{"formula": "anti-CdI2-type dititanium monoxide", "case": "+4.5% shear deformation between [11-20] and [1-100]", "xc": "GFN1-xTB (tight binding)", "remark": "without LO-TO splitting", "top optical phonon [cm-1]": 345}